First-principles data

| Formula | Symmetry | Theory | Remark | Magnetization M [Bohr magnetons per atom] |
|---|---|---|---|---|
| scandium ruthenium silicide ScRu<sub>2</sub>Si<sub>2</sub> | #129 | DFT-r2SCAN | - | 0.0 |
| SrAuTeF | #129 | r²SCAN+rVV10 | - | 0.0 |
| zinc tin sulfide ZnSnS<sub>2</sub> | #60 | DFT-r2SCAN | - | 0.0 |
| Sr2GaNbO6 | I4/m | DFT-r2SCAN | - | 0.0 |
| CaN2 | Pa-3 | DFT-r2SCAN | - | 0.0 |
| cesium lanthanum oxide CsLaO<sub>2</sub> | #194 | DFT-PBEsol | - | 0.0 |
| BiCdO2I | Cmc21 | r²SCAN+rVV10 | - | 0.0 |
| potassium gold carbide K<sub>2</sub>AuC<sub>6</sub> | #164 | r²SCAN+rVV10 | - | 0.0 |
| nickel iron titanium oxide NiFe<sub>2</sub>TiO<sub>6</sub> | #146 | r²SCAN+U | - | 0.2 |
| La<sub>2</sub>TaON<sub>3</sub> | #107 | DFT-PBEsol | - | 0.0 |
| Ca<sub>3</sub>Sc(BO<sub>3</sub>)<sub>3</sub> | #40 | DFT-r2SCAN | - | 0.0 |
| potassium cobalt selenide KCo<sub>2</sub>Se<sub>2</sub> | #139 | r²SCAN+rVV10 | the magnetic order is undecided | 0.0 |
| monoclinic Na3YCl6 | P21/c | DFT-r2SCAN | - | 0.0 |
| Li<sub>2</sub>BeSiS<sub>4</sub> | #31 | DFT-r2SCAN | - | 0.0 |
| intermetallic LaZn<sub>2</sub>Tl<sub>2</sub> | #139 | DFT-r2SCAN | - | 0.0 |
| Sn<sub>3</sub>O(PO<sub>4</sub>)F | #143 | DFT-r2SCAN | - | 0.0 |